Calculated properties

Cd3Sn2PbAs3Sb3 (Cm) | r²SCAN | enthalpy of formation -0.09 eV per atom
C14 Laves phase ScTc2, neutral Sc vacancy defect, 36 atoms/cell | vdW-DF3-opt1 | density of states N(E) averaged over approximately EF ± 0.4 eV 0.926 states/eV per atom